DFT results

NiTi6N4 (I4/mmm, #139), (001) slab; r2SCAN; adsorption energy of the undissociated H2O molecule with the r²SCAN meta-GGA: -0.55 eV
Ta7Nb5 (Cmmm, #65), (131) slab; r2SCAN; adsorption energy of the undissociated H2O molecule with the r²SCAN meta-GGA: -0.99 eV